Simulation summary

tetragonal Cl5 Cs1 K2 Mn1 in I4/mcm by r2SCAN+U+rVV10 => net magnetic moment μ 0.0 μ_B/atom
orthorhombic Ba1 Pa1 S3 in Pnma by r2SCAN+rVV10 => 5p orbital population per Ba atom (occupied states) 6.0, barycentre of the filled part of the Ba 5p band referenced to the valence band edge E_v -13.87 eV, 6d orbital population per Pa atom (occupied states) 2.4, 5f orbital population per Pa atom (occupied states) 1.9, barycentre of the filled part of the Pa 5f band referenced to the valence band edge E_v -1.32 eV, 3p orbital population per S atom (occupied states) 4.8
orthorhombic Pu1 S3 Sc1 in Pnma by r2SCAN meta-GGA => 3d orbital population per Sc atom (occupied states) 1.6, 6d orbital population per Pu atom (occupied states) 2.0, 5f orbital population per Pu atom (occupied states) 5.3, barycentre of the filled part of the Pu 5f band referenced to the valence band edge E_v -0.96 eV, 3p orbital population per S atom (occupied states) 4.7, barycentre of the filled part of the S 3p band referenced to the valence band edge E_v -3.04 eV
RbBaCrF6 in Imma by r2SCAN+U => mean atoms-in-molecules (AIM) charge on Rb 0.93 e, mean atoms-in-molecules (AIM) charge on Ba 1.72 e, mean atoms-in-molecules (AIM) charge on Cr 2.05 e, mean atoms-in-molecules (AIM) charge on F -0.78 e